First-principles data

Compound  Symmetry  Case  Method  Calculated band gap [eV]
SnAl$_2$S  I-42d, #122  -  DSH  1.47
Zn$_3$HfAg$_2$  P4/mmm, #123  -  LDA  0.00
CaSO$_4$  Pmn2$_1$, #31  -  GGA-PBEsol  5.88
ordered Sc$_{0.5}$In$_{0.25}$Ga$_{0.25}$N  Cmmm, #65  +3.6% biaxial strain in the (100) plane  HSE06  0.85
ZrNiO$_3$  R-3, #148  -  M06-SX  5.56
WZn$_2$MgO$_6$  R3, #146  -  HSE06  4.27
PdZrGe$_2$  P4/nmm, #129  -  HSE06  0.00
GaCuAgIr  F-43m, #216  on the lattice of IrPdCuGa  r2SCAN+rVV10+SOC  0.00